Relaxed structures from a DFT study of cyclo[CH2CH2CH2CH2CH2CH2CH2CH] adsorbed on Rh(100)

They can include metastable forms and reference structures, such as a clean host or a free molecule. Learned potentials proposed many of the starting structures, and made any amorphous part.

A slab (C8H15Rh80), relaxed in rev-vdW-DF2 with the first 48 atoms held:
103
Lattice="10.7803 0 0 0 10.7803 0 0 0 27.5" pbc="T T F"
Rh 0 0 6
Rh 2.695 0 6
Rh 5.39 0 6
Rh 8.085 0 6
Rh 0 2.695 6
Rh 2.695 2.695 6
Rh 5.39 2.695 6
Rh 8.085 2.695 6
Rh 0 5.39 6
Rh 2.695 5.39 6
Rh 5.39 5.39 6
Rh 8.085 5.39 6
Rh 0 8.085 6
Rh 2.695 8.085 6
Rh 5.39 8.085 6
Rh 8.085 8.085 6
Rh 1.347 1.347 7.906
Rh 4.043 1.347 7.906
Rh 6.738 1.347 7.906
Rh 9.433 1.347 7.906
Rh 1.347 4.043 7.906
Rh 4.043 4.043 7.906
Rh 6.738 4.043 7.906
Rh 9.433 4.043 7.906
Rh 1.347 6.738 7.906
Rh 4.043 6.738 7.906
Rh 6.738 6.738 7.906
Rh 9.433 6.738 7.906
Rh 1.347 9.433 7.906
Rh 4.043 9.433 7.906
Rh 6.738 9.433 7.906
Rh 9.433 9.433 7.906
Rh 0 0 9.811
Rh 2.695 0 9.811
Rh 5.39 0 9.811
Rh 8.085 0 9.811
Rh 0 2.695 9.811
Rh 2.695 2.695 9.811
Rh 5.39 2.695 9.811
Rh 8.085 2.695 9.811
Rh 0 5.39 9.811
Rh 2.695 5.39 9.811
Rh 5.39 5.39 9.811
Rh 8.085 5.39 9.811
Rh 0 8.085 9.811
Rh 2.695 8.085 9.811
Rh 5.39 8.085 9.811
Rh 8.085 8.085 9.811
Rh 1.351 1.344 11.746
Rh 4.042 1.35 11.748
Rh 6.741 1.348 11.728
Rh 9.437 1.346 11.731
Rh 1.356 4.035 11.739
Rh 4.04 4.043 11.737
Rh 6.737 4.047 11.727
Rh 9.436 4.045 11.727
Rh 1.349 6.738 11.73
Rh 4.043 6.739 11.734
Rh 6.74 6.737 11.729
Rh 9.431 6.737 11.729
Rh 1.35 9.434 11.742
Rh 4.039 9.436 11.744
Rh 6.739 9.43 11.728
Rh 9.434 9.431 11.73
Rh 5.417 2.705 13.545
Rh 10.776 8.072 13.547
Rh 5.404 10.774 13.546
Rh 2.708 0.017 13.647
Rh 8.085 0 13.55
Rh 2.679 2.722 13.601
Rh 8.089 2.693 13.552
Rh 10.761 2.707 13.555
Rh 0.002 5.392 13.555
Rh 2.695 5.406 13.556
Rh 5.39 5.393 13.557
Rh 8.086 5.389 13.557
Rh 2.694 8.09 13.56
Rh 5.394 8.081 13.553
Rh 8.086 8.087 13.556
Rh 10.769 10.778 13.563
H 2.416 2.394 15.541
H 4.192 2.013 15.636
H 0.095 10.312 15.567
C 2.987 0.261 15.735
H 3.971 10.531 15.812
C 3.201 1.732 16.048
H 0.375 1.932 16.033
H 2.103 9.187 16.332
C 2.005 10.256 16.593
C 0.52 10.609 16.571
C 0.101 1.267 16.879
H 9.78 1.287 16.901
H 0 9.928 17.27
H 1.565 3.616 17.369
C 3.173 2.195 17.531
H 3.948 2.97 17.638
H 2.359 10.329 17.643
C 1.856 2.786 18.041
H 3.492 1.352 18.169
C 0.659 1.841 18.195
H 10.641 2.406 18.701
H 0.922 1.016 18.882
H 2.058 3.248 19.022

A slab (C8H15Rh80), relaxed in rev-vdW-DF2 with the first 48 atoms held:
103
Lattice="10.7803 0 0 0 10.7803 0 0 0 27.5" pbc="T T F"
Rh 0 0 6
Rh 2.695 0 6
Rh 5.39 0 6
Rh 8.085 0 6
Rh 0 2.695 6
Rh 2.695 2.695 6
Rh 5.39 2.695 6
Rh 8.085 2.695 6
Rh 0 5.39 6
Rh 2.695 5.39 6
Rh 5.39 5.39 6
Rh 8.085 5.39 6
Rh 0 8.085 6
Rh 2.695 8.085 6
Rh 5.39 8.085 6
Rh 8.085 8.085 6
Rh 1.347 1.347 7.906
Rh 4.043 1.347 7.906
Rh 6.738 1.347 7.906
Rh 9.433 1.347 7.906
Rh 1.347 4.043 7.906
Rh 4.043 4.043 7.906
Rh 6.738 4.043 7.906
Rh 9.433 4.043 7.906
Rh 1.347 6.738 7.906
Rh 4.043 6.738 7.906
Rh 6.738 6.738 7.906
Rh 9.433 6.738 7.906
Rh 1.347 9.433 7.906
Rh 4.043 9.433 7.906
Rh 6.738 9.433 7.906
Rh 9.433 9.433 7.906
Rh 0 0 9.811
Rh 2.695 0 9.811
Rh 5.39 0 9.811
Rh 8.085 0 9.811
Rh 0 2.695 9.811
Rh 2.695 2.695 9.811
Rh 5.39 2.695 9.811
Rh 8.085 2.695 9.811
Rh 0 5.39 9.811
Rh 2.695 5.39 9.811
Rh 5.39 5.39 9.811
Rh 8.085 5.39 9.811
Rh 0 8.085 9.811
Rh 2.695 8.085 9.811
Rh 5.39 8.085 9.811
Rh 8.085 8.085 9.811
Rh 1.345 1.349 11.726
Rh 4.042 1.348 11.733
Rh 9.43 1.345 11.73
Rh 6.733 1.351 11.736
Rh 1.349 4.048 11.738
Rh 4.042 4.038 11.741
Rh 6.739 4.043 11.735
Rh 9.431 4.043 11.734
Rh 1.351 6.732 11.738
Rh 4.046 6.741 11.74
Rh 6.738 6.737 11.736
Rh 9.431 6.737 11.735
Rh 1.342 9.433 11.725
Rh 4.042 9.434 11.729
Rh 6.734 9.43 11.735
Rh 9.43 9.434 11.731
Rh 2.679 8.106 13.545
Rh 0 0 13.557
Rh 2.67 2.671 13.555
Rh 5.405 2.684 13.574
Rh 8.093 2.695 13.554
Rh 10.774 2.695 13.554
Rh 2.676 5.397 13.589
Rh 5.383 5.383 13.619
Rh 8.072 5.39 13.56
Rh 10.767 5.389 13.56
Rh 5.394 8.097 13.565
Rh 8.09 8.084 13.555
Rh 10.777 8.085 13.556
Rh 2.695 10.776 13.552
Rh 5.386 10.777 13.557
Rh 8.082 10.779 13.557
H 3.368 5.456 15.373
H 5.23 3.262 15.539
C 4.505 5.349 15.513
H 4.633 7.498 15.74
H 2.794 3.166 15.912
C 4.742 4.024 16.229
C 4.929 6.579 16.304
H 1.727 5.344 16.447
H 6.031 6.596 16.385
C 3.486 3.336 16.775
H 5.502 4.161 17.019
H 3.77 2.329 17.124
H 2.4 7.491 17.183
C 2.02 5.379 17.511
C 4.328 6.668 17.719
C 2.798 6.681 17.822
C 2.698 4.047 17.887
H 1.064 5.446 18.055
H 1.915 3.34 18.204
H 4.711 7.595 18.176
H 4.736 5.846 18.332
H 3.347 4.182 18.771
H 2.559 6.974 18.858

A slab (C8H15Rh80), relaxed in rev-vdW-DF2 with the first 48 atoms held:
103
Lattice="10.7803 0 0 0 10.7803 0 0 0 27.5" pbc="T T F"
Rh 0 0 6
Rh 2.695 0 6
Rh 5.39 0 6
Rh 8.085 0 6
Rh 0 2.695 6
Rh 2.695 2.695 6
Rh 5.39 2.695 6
Rh 8.085 2.695 6
Rh 0 5.39 6
Rh 2.695 5.39 6
Rh 5.39 5.39 6
Rh 8.085 5.39 6
Rh 0 8.085 6
Rh 2.695 8.085 6
Rh 5.39 8.085 6
Rh 8.085 8.085 6
Rh 1.347 1.347 7.906
Rh 4.043 1.347 7.906
Rh 6.738 1.347 7.906
Rh 9.433 1.347 7.906
Rh 1.347 4.043 7.906
Rh 4.043 4.043 7.906
Rh 6.738 4.043 7.906
Rh 9.433 4.043 7.906
Rh 1.347 6.738 7.906
Rh 4.043 6.738 7.906
Rh 6.738 6.738 7.906
Rh 9.433 6.738 7.906
Rh 1.347 9.433 7.906
Rh 4.043 9.433 7.906
Rh 6.738 9.433 7.906
Rh 9.433 9.433 7.906
Rh 0 0 9.811
Rh 2.695 0 9.811
Rh 5.39 0 9.811
Rh 8.085 0 9.811
Rh 0 2.695 9.811
Rh 2.695 2.695 9.811
Rh 5.39 2.695 9.811
Rh 8.085 2.695 9.811
Rh 0 5.39 9.811
Rh 2.695 5.39 9.811
Rh 5.39 5.39 9.811
Rh 8.085 5.39 9.811
Rh 0 8.085 9.811
Rh 2.695 8.085 9.811
Rh 5.39 8.085 9.811
Rh 8.085 8.085 9.811
Rh 1.35 1.346 11.735
Rh 4.04 1.345 11.736
Rh 9.431 1.35 11.727
Rh 6.737 1.35 11.729
Rh 1.352 4.047 11.736
Rh 4.039 4.046 11.738
Rh 6.737 4.039 11.729
Rh 9.432 4.04 11.727
Rh 1.347 6.739 11.743
Rh 4.046 6.736 11.739
Rh 6.741 6.736 11.73
Rh 9.435 6.739 11.731
Rh 1.346 9.433 11.745
Rh 4.044 9.431 11.741
Rh 6.74 9.434 11.731
Rh 9.432 9.434 11.732
Rh 10.766 0.018 13.549
Rh 5.407 5.384 13.55
Rh 10.764 5.381 13.549
Rh 2.699 0.002 13.575
Rh 5.399 0.003 13.553
Rh 0.001 2.698 13.556
Rh 2.694 2.69 13.558
Rh 5.389 2.694 13.557
Rh 8.086 2.695 13.557
Rh 2.701 5.376 13.585
Rh 8.085 5.391 13.554
Rh 2.711 8.083 13.611
Rh 5.402 8.084 13.553
Rh 8.088 8.086 13.555
Rh 10.769 8.073 13.566
Rh 8.084 10.779 13.555
H 2.924 5.851 15.571
C 2.909 8.011 15.711
H 2.487 10.131 15.656
H 4.009 8.08 15.838
H 0.279 8.446 15.776
H 1.333 6.553 16
C 2.416 6.661 16.182
H 0.282 10.152 16.226
C 2.241 9.242 16.305
C 0.721 9.175 16.505
H 2.735 9.504 17.261
C 2.731 6.28 17.641
H 2.403 5.234 17.77
H 3.824 6.287 17.792
H 0.114 6.661 17.824
C 0.229 8.83 17.915
H 9.914 8.958 17.924
C 0.554 7.437 18.475
H 0.631 9.589 18.611
C 2.051 7.147 18.712
H 2.593 8.099 18.832
H 0.021 7.349 19.435
H 2.174 6.622 19.673

A slab (C8H15Rh80), relaxed in rev-vdW-DF2 with the first 48 atoms held:
103
Lattice="10.7803 0 0 0 10.7803 0 0 0 27.5" pbc="T T F"
Rh 0 0 6
Rh 2.695 0 6
Rh 5.39 0 6
Rh 8.085 0 6
Rh 0 2.695 6
Rh 2.695 2.695 6
Rh 5.39 2.695 6
Rh 8.085 2.695 6
Rh 0 5.39 6
Rh 2.695 5.39 6
Rh 5.39 5.39 6
Rh 8.085 5.39 6
Rh 0 8.085 6
Rh 2.695 8.085 6
Rh 5.39 8.085 6
Rh 8.085 8.085 6
Rh 1.347 1.347 7.906
Rh 4.043 1.347 7.906
Rh 6.738 1.347 7.906
Rh 9.433 1.347 7.906
Rh 1.347 4.043 7.906
Rh 4.043 4.043 7.906
Rh 6.738 4.043 7.906
Rh 9.433 4.043 7.906
Rh 1.347 6.738 7.906
Rh 4.043 6.738 7.906
Rh 6.738 6.738 7.906
Rh 9.433 6.738 7.906
Rh 1.347 9.433 7.906
Rh 4.043 9.433 7.906
Rh 6.738 9.433 7.906
Rh 9.433 9.433 7.906
Rh 0 0 9.811
Rh 2.695 0 9.811
Rh 5.39 0 9.811
Rh 8.085 0 9.811
Rh 0 2.695 9.811
Rh 2.695 2.695 9.811
Rh 5.39 2.695 9.811
Rh 8.085 2.695 9.811
Rh 0 5.39 9.811
Rh 2.695 5.39 9.811
Rh 5.39 5.39 9.811
Rh 8.085 5.39 9.811
Rh 0 8.085 9.811
Rh 2.695 8.085 9.811
Rh 5.39 8.085 9.811
Rh 8.085 8.085 9.811
Rh 1.349 1.345 11.731
Rh 4.04 1.345 11.73
Rh 6.738 1.347 11.734
Rh 9.433 1.346 11.734
Rh 1.348 4.037 11.725
Rh 4.044 4.04 11.727
Rh 6.744 4.045 11.739
Rh 9.428 4.045 11.737
Rh 1.35 6.737 11.729
Rh 4.043 6.737 11.734
Rh 6.734 6.738 11.74
Rh 9.437 6.74 11.739
Rh 1.344 9.429 11.736
Rh 4.045 9.428 11.737
Rh 6.736 9.435 11.734
Rh 9.433 9.433 11.735
Rh 0.021 5.372 13.545
Rh -0.001 0.007 13.554
Rh 5.391 0.008 13.555
Rh 0 2.692 13.556
Rh 2.696 2.695 13.557
Rh 5.391 2.69 13.554
Rh 8.085 2.682 13.56
Rh 2.693 5.39 13.553
Rh 5.369 5.368 13.554
Rh 8.09 5.372 13.589
Rh 0.013 8.089 13.568
Rh 2.693 8.082 13.557
Rh 5.38 8.099 13.575
Rh 8.079 8.079 13.613
Rh 2.694 10.777 13.557
Rh 8.085 10.768 13.559
H 8.208 6.085 15.375
C 8.086 7.219 15.513
H 5.991 7.904 15.561
H 10.239 7.383 15.693
H 5.938 5.482 15.974
C 6.77 7.446 16.248
C 9.325 7.671 16.273
H 9.326 8.773 16.345
H 8.146 4.458 16.467
C 6.117 6.184 16.825
H 6.908 8.22 17.025
H 10.299 5.164 17.152
H 5.115 6.457 17.197
C 8.2 4.759 17.528
C 9.46 7.084 17.69
C 9.498 5.556 17.804
C 6.867 5.423 17.929
H 8.291 3.807 18.077
H 10.393 7.485 18.119
H 6.18 4.633 18.274
H 8.648 7.487 18.32
H 9.816 5.328 18.836
H 7.015 6.084 18.801

A slab (C8H15Rh80), relaxed in rev-vdW-DF2 with the first 48 atoms held:
103
Lattice="10.7803 0 0 0 10.7803 0 0 0 27.5" pbc="T T F"
Rh 0 0 6
Rh 2.695 0 6
Rh 5.39 0 6
Rh 8.085 0 6
Rh 0 2.695 6
Rh 2.695 2.695 6
Rh 5.39 2.695 6
Rh 8.085 2.695 6
Rh 0 5.39 6
Rh 2.695 5.39 6
Rh 5.39 5.39 6
Rh 8.085 5.39 6
Rh 0 8.085 6
Rh 2.695 8.085 6
Rh 5.39 8.085 6
Rh 8.085 8.085 6
Rh 1.347 1.347 7.906
Rh 4.043 1.347 7.906
Rh 6.738 1.347 7.906
Rh 9.433 1.347 7.906
Rh 1.347 4.043 7.906
Rh 4.043 4.043 7.906
Rh 6.738 4.043 7.906
Rh 9.433 4.043 7.906
Rh 1.347 6.738 7.906
Rh 4.043 6.738 7.906
Rh 6.738 6.738 7.906
Rh 9.433 6.738 7.906
Rh 1.347 9.433 7.906
Rh 4.043 9.433 7.906
Rh 6.738 9.433 7.906
Rh 9.433 9.433 7.906
Rh 0 0 9.811
Rh 2.695 0 9.811
Rh 5.39 0 9.811
Rh 8.085 0 9.811
Rh 0 2.695 9.811
Rh 2.695 2.695 9.811
Rh 5.39 2.695 9.811
Rh 8.085 2.695 9.811
Rh 0 5.39 9.811
Rh 2.695 5.39 9.811
Rh 5.39 5.39 9.811
Rh 8.085 5.39 9.811
Rh 0 8.085 9.811
Rh 2.695 8.085 9.811
Rh 5.39 8.085 9.811
Rh 8.085 8.085 9.811
Rh 1.346 1.343 11.731
Rh 4.046 1.345 11.727
Rh 6.737 1.349 11.729
Rh 9.431 1.346 11.73
Rh 1.348 4.04 11.727
Rh 4.047 4.043 11.727
Rh 6.737 4.04 11.729
Rh 9.43 4.041 11.727
Rh 1.349 6.739 11.748
Rh 4.043 6.74 11.736
Rh 6.74 6.738 11.734
Rh 9.437 6.742 11.744
Rh 1.343 9.43 11.746
Rh 4.035 9.424 11.738
Rh 6.738 9.431 11.73
Rh 9.434 9.43 11.741
Rh 8.073 0.004 13.547
Rh 2.705 5.364 13.545
Rh 10.774 5.376 13.545
Rh 2.707 0.019 13.555
Rh 10.777 0.012 13.563
Rh 0.001 2.696 13.55
Rh 2.693 2.691 13.552
Rh 5.389 2.694 13.557
Rh 8.088 2.695 13.556
Rh 5.394 5.39 13.557
Rh 8.082 5.387 13.553
Rh 2.722 8.102 13.599
Rh 5.407 8.085 13.556
Rh 8.091 8.087 13.56
Rh 5.393 10.779 13.555
Rh 0.019 8.073 13.651
H 2.413 8.316 15.54
H 1.984 6.551 15.632
H 10.401 10.719 15.577
C 0.266 7.803 15.742
H 10.508 6.835 15.824
C 1.732 7.548 16.049
H 2.015 10.369 16.023
H 9.223 8.744 16.349
C 10.296 8.81 16.603
C 10.693 10.284 16.578
H 1.415 0.983 16.895
C 1.364 10.662 16.874
H 10.033 0.042 17.283
H 3.674 9.124 17.351
C 2.202 7.564 17.529
H 2.953 6.765 17.633
H 10.365 8.454 17.653
C 2.84 8.863 18.029
H 1.353 7.275 18.173
C 1.935 10.09 18.186
H 2.532 0.093 18.681
H 1.11 9.859 18.884
H 3.302 8.649 19.008
